DFT results

When a single Sn adatom on Ta(100) is calculated with transition-state theory on PBEsol with r2SCAN+rVV10's prefactor (remark: the same calculation in r2SCAN+rVV10 missed its lab check on barriers), the rate per path of hopping in the easiest direction (25 °C) is 3.6e-16 s⁻¹, the rate per path of hopping in the easiest direction (100 °C) is 1.5e-10 s⁻¹, the rate per path of hopping in the easiest direction (250 °C) is 0.00040 s⁻¹ and the rate per path of hopping in the easiest direction (400 °C) is 1.4 s⁻¹.

When a single Cu adatom on Al(111) under 1.5% of biaxial compression is calculated with transition-state theory on r2SCAN+rVV10 (remark: not checked against measurements; only a scale, as the barrier is under 3 kT), the rate per path of hopping in the easiest direction (25 °C) is 4.1e+11 s⁻¹, the rate per path of hopping in the easiest direction (100 °C) is 5.8e+11 s⁻¹, the rate per path of hopping in the easiest direction (250 °C) is 8.6e+11 s⁻¹ and the rate per path of hopping in the easiest direction (400 °C) is 1.1e+12 s⁻¹.